r²SCAN with spin-orbit coupling, by independent particles and with the shift to HSE06's gap gives Mg2WTe2Cl4 (No. 156) (gap: HSE06, wavelength: 589, thickness: 500) (remark: rough) an absorption coefficient at 589 nm with SOC of 11.46 per μm.